DFT results

| compound | symmetry | functional | result |
|---|---|---|---|
| Mn3Ga2O8 (manganese gallium oxide) | C2/m, monoclinic | r2SCAN+U | volumetric mass density 5.08 g cm⁻³; energy above the convex hull of competing phases 12 meV/atom |
| Al2SiTe | I-42d | r2SCAN+rVV10 | volumetric mass density 3.32 g cm⁻³; energy above the convex hull of competing phases 41 meV/atom; E_coh 3.88 eV atom⁻¹ |
| Zr7Co3 | P63mc | BEEF-vdW | volumetric mass density 6.96 g cm⁻³; energy above the convex hull of competing phases -4 meV/atom; D(E_F) 1.02 per eV per atom |
| half-Heusler HfRuSb | - | r2SCAN meta-GGA | volumetric mass density 10.75 g cm⁻³; energy above the convex hull of competing phases 58 meV/atom; E_coh 5.67 eV atom⁻¹; D(E_F) 1.12 per eV per atom |
| Sr2ZnTeO6 | C2/m, monoclinic | r2SCAN+rVV10 | volumetric mass density 6.20 g cm⁻³; energy above the convex hull of competing phases -7 meV/atom; E_coh 4.82 eV atom⁻¹ |
| Rh6TlSb4 (rhodium thallium antimonide) | P-6m2, hexagonal | r2SCAN meta-GGA | volumetric mass density 10.82 g cm⁻³; energy above the convex hull of competing phases 52 meV/atom; E_coh 4.44 eV atom⁻¹; D(E_F) 0.45 per eV per atom |
| LaNi4(AsO3)(AsO5)(AsO4) | P1, triclinic | r2SCAN+U+rVV10 | volumetric mass density 5.75 g cm⁻³; energy above the convex hull of competing phases 163 meV/atom |
| Ag4SnSe5 (silver tin selenide) | I4/m, tetragonal | r2SCAN+rVV10 | volumetric mass density 7.37 g cm⁻³; energy above the convex hull of competing phases 13 meV/atom; E_coh 3.17 eV atom⁻¹; D(E_F) 0.35 per eV per atom |
| KAgZrS3 (potassium silver zirconium sulfide) | Cmcm, orthorhombic | r2SCAN+rVV10 | volumetric mass density 4.11 g cm⁻³; energy above the convex hull of competing phases 34 meV/atom; E_coh 4.57 eV atom⁻¹ |
| L12 Pt3Zn | - | r2SCAN meta-GGA | volumetric mass density 18.28 g cm⁻³; energy above the convex hull of competing phases -5 meV/atom; E_coh 4.99 eV atom⁻¹; D(E_F) 0.91 per eV per atom |
| FeRh3O8 (iron rhodium oxide) | Immm, orthorhombic | r2SCAN meta-GGA | volumetric mass density 6.83 g cm⁻³; energy above the convex hull of competing phases 24 meV/atom; E_coh 4.69 eV atom⁻¹; D(E_F) 0.36 per eV per atom |
| Mn3Al2B2 | Cmmm | r2SCAN meta-GGA | volumetric mass density 5.21 g cm⁻³; energy above the convex hull of competing phases 31 meV/atom; E_coh 4.52 eV atom⁻¹; D(E_F) 0.38 per eV per atom |